First-principles data

A Ga atom (bonded to 5 O; 3.36 Å from the defect) at an O vacancy holding one H (charge -1; as H on metal; the missing O was bonded to 3 Ga and 1 Zn; nearest metals Ga at 1.6 Å, Ga at 1.7 Å, Ga at 2.3 Å, Zn at 2.6 Å and Ga at 3.4 Å) in amorphous ternary oxide containing gallium and zinc in a mole ratio of 5 to 1 was studied in LAK on r2SCAN geometries (remark: such values missed their lab check; a learned potential made the glass; metals trap two of the electrons), where its quadrupole coupling C_Q of ⁷¹Ga equals -10.9 MHz.